Computed values

Q: What does PW91 give for Ag2TaNbO6 [R-3]?
A: The hole mass (harmonic mean over directions) is 1.759 m_e.

Task: estimate the PBE+D3 result for monoclinic ordered Ga₀.₇₅Al₀.₂₅P₀.₇₅As₀.₂₅ [Cm, no. 8] (biaxially strained by +3% in the (001) plane).
Answer: hole mass (harmonic mean over directions) 0.180 m_e, energy relative to the unstrained cell 16.73 meV/atom and mean in-plane stress, positive in tension 4.065 GPa

Q: What does DFT-r2SCAN give for cubic Rb₂KInF₆?
A: The hole mass (harmonic mean over directions) is 2.230 m_e.

Task: estimate the DFT-PBEsol result for orthorhombic MgZnSnO₄ [Imma, no. 74] (remark: doubtful).
Answer: hole mass (harmonic mean over directions) 1.548 m_e

Task: estimate the DFT-PBE result for orthorhombic Ge₂N₂O [Cmc2₁, no. 36] (-3% biaxial strain in (010), no Poisson relaxation) (remark: doubtful).
Answer: hole mass (harmonic mean over directions) 1.444 m_e and energy relative to the unstrained cell 19.14 meV/atom

Task: estimate the DFT-PBEsol result for Ge2ZrSnO6 [R3m] (+2% biaxial strain in the (10-10) plane) (remark: doubtful).
Answer: hole mass (harmonic mean over directions) 2.027 m_e

Task: estimate the DFT-PBE result for monoclinic ordered Cd₀.₅Zn₀.₅S₀.₅Se₀.₅ [Cm, no. 8].
Answer: hole mass (harmonic mean over directions) 0.296 m_e

Task: estimate the DFT (LDA) result for monoclinic In₃Se₂S [Cm, no. 8] (+2% biaxial strain in (100), no Poisson relaxation) (remark: doubtful: the gap is so narrow that the bands may be inverted).
Answer: hole mass (harmonic mean over directions) 0.084 m_e